Computed values

DFT-r2SCAN predicts that the (110) zircon-type hafnium silicate surface (outermost layer 2 O, subsurface HfSi, from the bulk band edges) has a valence band maximum below the vacuum level of 8.60 eV.
DFT-r2SCAN predicts that the (001) AgCuHgSiS₄ surface in #82 (outermost layer Ag (out of AgCu), subsurface 2 S, from the bulk band edges) has a valence band maximum below the vacuum level of 4.91 eV.
DFT-r2SCAN predicts that a (112̄0)-oriented surface of MgS (magnesium sulfide) in #160 (outermost layer MgS, subsurface MgS, from the bulk band edges) has a valence band maximum below the vacuum level of 6.82 eV.
DFT-HSE06 gives the (112̄0) Na₂Ta₄O₁₁ surface in #167 (outermost layer 2 O (out of TaO₂), subsurface a half-occupied layer of O, 2 Ta, 2 O, Ta (out of TaO₂) and 2 O, from the bulk band edges) a valence band maximum below the vacuum level of 8.45 eV.
DFT-r2SCAN gives the (001) Cu₂InGaSe₄ surface in #121 (outermost layer a half-occupied layer of Cu, subsurface 2 Se, from the bulk band edges) a valence band maximum below the vacuum level of 4.73 eV.
r²SCAN+U predicts that the (101̄0) YCrTeO₆ surface in #163 (outermost layer Cr (out of CrTe), subsurface a half-occupied layer of O, a half-occupied layer of O, Te (out of CrTe) and Y₂O₄, from the bulk band edges) has a valence band maximum below the vacuum level of 5.85 eV.
DFT-HSE06 gives the (100) surface of MnSc2O4 in Fd-3m (ending in half a plane of Mn over 2 O, from the bulk band edges) a valence band maximum below the vacuum level of 5.62 eV.
r²SCAN+rVV10 gives the (100) HgZnSe₂ surface in #33 (outermost layer HgZnSe₂, subsurface HgZnSe₂, from the bulk band edges) a valence band maximum below the vacuum level of 5.73 eV.
DFT-HSE06 predicts that the (201) surface of La2O2(O2) in C2/m (ending in O over La, from the bulk band edges) has a valence band maximum below the vacuum level of 5.75 eV.
DFT-HSE06 predicts that the (110) Li₄Al₃Ge₃O₁₂Br surface in #218 (outermost layer a half-occupied layer of AlGe, subsurface 2 O, from the bulk band edges) has a valence band maximum below the vacuum level of 7.79 eV.
DFT-HSE06 predicts that the (110) surface of CdZn3Se4 in P-43m (ending in CdZnSe2 over Se, from the bulk band edges) has a valence band maximum below the vacuum level of 6.23 eV.
DFT-HSE06 gives the (100) quadruple perovskite CaCu₃Mn₄O₁₂ surface (outermost layer 2 O, subsurface 2 O and 4 Mn, from the bulk band edges) a valence band maximum below the vacuum level of 7.59 eV.
DFT-HSE06 gives the (110) BaZnGeSe₄ surface in #40 (outermost layer 2 Se, subsurface BaZnGe, from the bulk band edges) a valence band maximum below the vacuum level of 6.40 eV.
r²SCAN+U predicts that the (213̄4) CaVO₂ surface in #166 (outermost layer CaVO₂, subsurface CaVO₂, from the bulk band edges) has a valence band maximum below the vacuum level of 2.49 eV.
DFT-r2SCAN predicts that the (001) RbGd₂CuS₄ surface in #63 (outermost layer a half-occupied layer of RbCuS, subsurface S, from the bulk band edges) has a valence band maximum below the vacuum level of 4.43 eV.
DFT-r2SCAN predicts that the (100) xenotime-type europium arsenate surface (outermost layer O, subsurface EuAsO₂, from the bulk band edges) has a valence band maximum below the vacuum level of 7.69 eV.